{"compound": "P1 Ru1 Ta1", "space_group": "Pnma, #62", "system": "r²SCAN geometry, b < a < c setting", "method": "r2SCAN+SOC", "Sharvin conductance per unit area through the (001) plane [×10¹⁵ S/m²]": 0.126, "Sharvin conductance per unit area through the (100) plane [×10¹⁵ S/m²]": 0.190, "Sharvin conductance per unit area through the (010) plane [×10¹⁵ S/m²]": 0.198, "Sharvin conductance per unit area through the (110) plane [×10¹⁵ S/m²]": 0.200, "Sharvin conductance per unit area through the (101) plane [×10¹⁵ S/m²]": 0.172, "Sharvin conductance per unit area through the (011) plane [×10¹⁵ S/m²]": 0.189}
{"compound": "YPd2Si2", "space_group": "I4/mmm", "method": "r²SCAN", "remark": "not checked against measurements", "Sharvin conductance per unit area through the (001) plane [×10¹⁵ S/m²]": 0.824, "Sharvin conductance per unit area through the (100) plane [×10¹⁵ S/m²]": 0.562, "Sharvin conductance per unit area through the (110) plane [×10¹⁵ S/m²]": 0.545, "Sharvin conductance per unit area through the (101) plane [×10¹⁵ S/m²]": 0.624, "Sharvin conductance per unit area through the (111) plane [×10¹⁵ S/m²]": 0.570, "direction-averaged specific Sharvin conductance [×10¹⁵ S/m²]": 0.667}
{"compound": "L12 NbZn3", "method": "RPBE", "remark": "not checked against measurements", "Sharvin conductance per unit area through the (001) plane [×10¹⁵ S/m²]": 0.477, "Sharvin conductance per unit area through the (110) plane [×10¹⁵ S/m²]": 0.492, "Sharvin conductance per unit area through the (111) plane [×10¹⁵ S/m²]": 0.469, "direction-averaged specific Sharvin conductance [×10¹⁵ S/m²]": 0.487}
{"compound": "La7 Rh3", "space_group": "P6_3mc, #186", "system": "geometry optimized at the r²SCAN level", "method": "HSE", "Sharvin conductance per unit area through the (0001) plane [×10¹⁵ S/m²]": 0.281, "Sharvin conductance per unit area through the (10-10) plane [×10¹⁵ S/m²]": 0.233, "Sharvin conductance per unit area through the (11-20) plane [×10¹⁵ S/m²]": 0.235, "Sharvin conductance per unit area through the (10-11) plane [×10¹⁵ S/m²]": 0.274}
{"compound": "NbNiB", "space_group": "Cmcm", "system": "r2SCAN structure, axes c < a < b", "method": "r²SCAN", "Sharvin conductance per unit area through the (001) plane [×10¹⁵ S/m²]": 0.510, "Sharvin conductance per unit area through the (100) plane [×10¹⁵ S/m²]": 0.554, "Sharvin conductance per unit area through the (010) plane [×10¹⁵ S/m²]": 0.291, "Sharvin conductance per unit area through the (110) plane [×10¹⁵ S/m²]": 0.547, "Sharvin conductance per unit area through the (101) plane [×10¹⁵ S/m²]": 0.527, "Sharvin conductance per unit area through the (011) plane [×10¹⁵ S/m²]": 0.500}
{"compound": "ordered Mg0.75Hg0.25", "space_group": "R32, #155", "system": "geometry optimized at the r²SCAN level", "method": "r2SCAN+SOC", "Sharvin conductance per unit area through the (0001) plane [×10¹⁵ S/m²]": 0.384, "Sharvin conductance per unit area through the (10-10) plane [×10¹⁵ S/m²]": 0.392, "Sharvin conductance per unit area through the (11-20) plane [×10¹⁵ S/m²]": 0.389, "Sharvin conductance per unit area through the (10-11) plane [×10¹⁵ S/m²]": 0.391}
{"compound": "In1 Li2 Pt1", "space_group": "F-43m, #216", "method": "RPBE", "remark": "not checked against measurements", "Sharvin conductance per unit area through the (001) plane [×10¹⁵ S/m²]": 0.781, "Sharvin conductance per unit area through the (110) plane [×10¹⁵ S/m²]": 0.743, "Sharvin conductance per unit area through the (111) plane [×10¹⁵ S/m²]": 0.752, "direction-averaged specific Sharvin conductance [×10¹⁵ S/m²]": 0.757}
{"compound": "Lu1 Pd2 Si2", "space_group": "I4/mmm, #139", "method": "r²SCAN", "remark": "not checked against measurements", "Sharvin conductance per unit area through the (001) plane [×10¹⁵ S/m²]": 0.838, "Sharvin conductance per unit area through the (100) plane [×10¹⁵ S/m²]": 0.582, "Sharvin conductance per unit area through the (110) plane [×10¹⁵ S/m²]": 0.556, "Sharvin conductance per unit area through the (101) plane [×10¹⁵ S/m²]": 0.636, "Sharvin conductance per unit area through the (111) plane [×10¹⁵ S/m²]": 0.580, "direction-averaged specific Sharvin conductance [×10¹⁵ S/m²]": 0.680}
{"compound": "Al1 B2", "space_group": "P6/mmm, #191", "method": "RPBE", "remark": "not checked against measurements", "Sharvin conductance per unit area through the (0001) plane [×10¹⁵ S/m²]": 1.02, "Sharvin conductance per unit area through the (10-10) plane [×10¹⁵ S/m²]": 0.761, "Sharvin conductance per unit area through the (11-20) plane [×10¹⁵ S/m²]": 0.724, "Sharvin conductance per unit area through the (10-11) plane [×10¹⁵ S/m²]": 0.837, "direction-averaged specific Sharvin conductance [×10¹⁵ S/m²]": 0.834}
{"compound": "Ga1 Lu1 Pt1", "space_group": "Pnma, #62", "system": "r²SCAN geometry, b < a < c setting", "method": "GGA-PBEsol", "Sharvin conductance per unit area through the (111) plane [×10¹⁵ S/m²]": 0.553}
{"compound": "Nb1 Rh1", "space_group": "Pmma, #51", "method": "GGA-PBEsol", "remark": "not checked against measurements; the lattice has imaginary phonons at 295 K in one or more functionals", "Sharvin conductance per unit area through the (001) plane [×10¹⁵ S/m²]": 0.934, "Sharvin conductance per unit area through the (100) plane [×10¹⁵ S/m²]": 0.736, "Sharvin conductance per unit area through the (010) plane [×10¹⁵ S/m²]": 1.00, "Sharvin conductance per unit area through the (110) plane [×10¹⁵ S/m²]": 1.01, "Sharvin conductance per unit area through the (101) plane [×10¹⁵ S/m²]": 0.927, "Sharvin conductance per unit area through the (011) plane [×10¹⁵ S/m²]": 1.07}
{"compound": "B2 AuZn", "space_group": "Pm-3m", "system": "r2SCAN structure", "method": "GGA-PBEsol", "remark": "the lattice has imaginary phonons at 295 K in one or more functionals", "Sharvin conductance per unit area through the (001) plane [×10¹⁵ S/m²]": 0.919, "Sharvin conductance per unit area through the (110) plane [×10¹⁵ S/m²]": 0.897, "Sharvin conductance per unit area through the (111) plane [×10¹⁵ S/m²]": 0.933}